| Formula | Symmetry | Theory | Result |
|---|---|---|---|
| SrAu5Al | I-4m2 | DFT (r2SCAN) | quadrupole coupling size (Al) 4.53 MHz; highest NQR line (Al) 1.36 MHz |
| Cu₂NiMg | I4/mmm | DFT (r2SCAN) | quadrupole coupling size (Ni) 9.62 MHz; highest NQR line (Ni) 4.81 MHz; field gradient Vzz (Cu) 0.76 ×10²¹ V/m²; field gradient's asymmetry (Cu) 0.00; quadrupole coupling size (Cu) 4.05 MHz; highest NQR line (Cu) 2.02 MHz |
| Rb₂AsBr₅ | I4mm | r²SCAN+rVV10 | quadrupole coupling size (As) 57.3 MHz; highest NQR line (As) 28.7 MHz |
| Al₂ZnPt₉ | P4/mmm | DFT (r2SCAN) | quadrupole coupling size (Al) 0.406 MHz; highest NQR line (Al) 0.122 MHz |